Computed values

With r²SCAN, we obtain for Zn2V2O7 [P-1] an enthalpy of formation of -2.20 eV/atom.
With r²SCAN, we obtain for MnNiAl$_2$ [No. 123] an enthalpy of formation of -0.49 eV/atom.
Calculations on GeTa$_2$Te$_6$ [No. 2] (spin polarization neglected) with r2SCAN+rVV10 yield an enthalpy of formation of -0.31 eV/atom.
With r²SCAN, we obtain for U$_2$IrZn$_3$ [No. 63] an enthalpy of formation of -0.24 eV/atom.
With r2SCAN+rVV10, we obtain for HgWI$_6$ [No. 147] an enthalpy of formation of -0.11 eV/atom.
Calculations on NiTi$_2$V$_2$N$_3$ [No. 11] with r²SCAN yield an enthalpy of formation of -1.34 eV/atom.
Calculations on Fe3BeSi2 [P-3m1] with r²SCAN yield an enthalpy of formation of -0.21 eV/atom.
Calculations on NiFeO(PO$_4$) [No. 62] with r2SCAN+U yield an enthalpy of formation of -2.00 eV/atom.
Calculations on ScTiPt$_2$ [No. 63] with r²SCAN yield an enthalpy of formation of -1.15 eV/atom.
Calculations on Fe$_{12}$Co$_2$P$_7$ [No. 174] with r²SCAN yield an enthalpy of formation of -0.34 eV/atom.
With r²SCAN, we obtain for Ag2TiWO6 [C2/c] (no spin) an enthalpy of formation of -1.98 eV/atom.
With r2SCAN+U, we obtain for BaHfO$_2$(O$_2$) [No. 131] an enthalpy of formation of -2.94 eV/atom.
Calculations on PtTh2H3O2 [Immm] with r2SCAN+rVV10 yield an enthalpy of formation of -1.90 eV/atom.
With r2SCAN+rVV10, we obtain for Rb$_4$Ge$_3$SiTe$_6$ [No. 4] an enthalpy of formation of -0.52 eV/atom.
Calculations on PdC [No. 2] with r2SCAN+rVV10 yield an enthalpy of formation of 0.07 eV/atom.
With r²SCAN, we obtain for Hf$_4$NiB [No. 12] an enthalpy of formation of -0.40 eV/atom.
Calculations on BaAlO2(O2) [P-1] with r²SCAN yield an enthalpy of formation of -2.42 eV/atom.
Calculations on LiCu$_4$Mg$_{27}$O$_{32}$ [No. 221] with r2SCAN+U+rVV10 yield an enthalpy of formation of -2.72 eV/atom.
Calculations on ScW$_2$Ge [No. 12] with r²SCAN yield an enthalpy of formation of -0.38 eV/atom.
With r²SCAN, we obtain for LiPtSn [No. 194] an enthalpy of formation of -0.67 eV/atom.
With r2SCAN+U, we obtain for Ni$_3$VO$_5$ [No. 194] an enthalpy of formation of -1.50 eV/atom.
With HSE06, we obtain for Ba2Sr4ReTc5O18 [I4/mmm] an enthalpy of formation of -2.25 eV/atom.
With r²SCAN, we obtain for Cu$_2$VO$_5$ [No. 2] (spin polarization neglected) an enthalpy of formation of -1.44 eV/atom.
Calculations on AgGa4P3Se2 [R-3m] with r2SCAN+rVV10 yield an enthalpy of formation of -0.24 eV/atom.